First-principles data

compound; space group; system; theory; remark; result; experimental value
Mn1 N4 Zr3; No. 221; -; r2SCAN; -; "ρ_calc 6.79 g cm⁻³; cohesive energy per atom 6.56 eV/atom; electronic DOS g(E_F) 0.161 per eV per atom"; -
CsMoBr3; C2/c; -; r2SCAN+U+rVV10; -; V/N 34 Å³/atom; -
Li1 Na5 O3; No. 12; -; PBE; -; V/N 14 Å³/atom; -
GdZn3; Pm-3m; -; r2SCAN; -; formation enthalpy -0.2 eV/atom; -
Cs4 Pt1 Sn4; No. 86; -; HSE06; -; calculated smallest direct band-gap energy E_g,dir 0.91 eV; -
B4 Ge2 Mo5 Ti5; No. 8; species: O2; r2SCAN; -; "exothermicity of the O2 uptake reaction 9.75 eV per molecule; gravimetric O2 uptake in the first step 1.5 %"; -
CaIBr; Pnma; -; Slack's formula on r2SCAN+rVV10's elastic constants; -; lattice thermal conductivity at 300 K from the Slack model 0.7 W/m-K; -
ordered In0.5Al0.5P; No. 8; -; r2SCANh; -; "calculated smallest direct band-gap energy E_g,dir 2.64 eV; ρ_calc 3.71 g cm⁻³; decomposition energy ΔE_d (compound minus competing phases) 7 meV/atom"; In0.5Al0.5P (alloy, F-43m): smallest direct gap = 2.61 eV (film, 6e+17 carriers per cm³, p-type cladding layer in laser structure, photoreflectance)
NaHoO2; R-3m; -; optB86b-vdW; 4f moments left out; magnetization M 0.0 Bohr magnetons per atom; -
Cu2 Hf5 Ir13; No. 123; -; PBE; -; magnetization M 0.0 Bohr magnetons per atom; -
Bi2 Cl1 Nd1 O4; No. 123; -; r2SCAN+rVV10; -; "ρ_calc 8.00 g cm⁻³; decomposition energy ΔE_d (compound minus competing phases) -65 meV/atom"; -
manganese(II) orthogermanate; No. 82; -; r2SCAN+U; -; magnetization M 0.0 Bohr magnetons per atom; -